When the Y2Pt2Sn (100) surface (space group P4/mbm) (11.4 Å film) is calculated with HSE (remark: doubtful), the N(E) within ~0.2 eV of EF is 0.375 states/eV per atom. We ran HSE on the (100) surface of VIr8Ni2 (space group C2/m) (6.5 Å film) and found that its work function Φ is 4.7 eV. We ran BLYP on WV2O5N (space group Cm) (middle pair) (remark: doubtful: it includes the strain energy of another functional's geometry) and found that its pairwise interaction energy ΔE_int (positive = repulsive) is 0.135 eV. When N substituting for O (site 1 of 2) in La3LuO6 (space group R-3) (1 in 24) is calculated with r2SCAN+rVV10, the total spin moment ms of the cell is 1 μB and the largest atomic spin magnetic moment is 0.748 μB. When a sheet of In4Se3S (space group Pm) (1 layer) is calculated with r2SCAN+rVV10 (remark: doubtful), the E_vac − E_CBM is 4.3 eV. We ran HSE on the Pd2Al (110) surface (space group I4/mmm) (14.5 Å film) and found that its work function Φ is 4.7 eV. We ran SevenNet-l3i5 (machine-learned potential) on Ga substituting for Al in Y2Co3AlGe4 (space group P-4m2) (1 in 4) and found that its substitution energy E_sub is 0.3 eV. When CrPt (space group P4/mmm) is calculated with r2SCAN-L, the net spin moment is 0.5 μB/atom. We ran DFT-LDA on Cd substituting for In (site 2 of 2) in ε-InSe (space group P-6m2) (1 in 16) (remark: doubtful: it includes the strain energy of another functional's geometry) and found that its substitution energy E_sub is 0.6 eV. When the Tl2Pd3Se4 (110) surface (space group Fmmm) (10.8 Å film) is calculated with GGA-PBEsol, the work function Φ is 5.0 eV. When Hf substituting for La (site 3 of 3) in BaLa5Sb6 (space group C2/m) (1 in 15) is calculated with SG4 (remark: doubtful: it includes the strain energy of another functional's geometry), the substitution energy E_sub is 1.3 eV. We ran GGA-PBEsol on BaPd2GaSb (space group P4/nmm) and found that its atomic volume is 22 A^3/atom.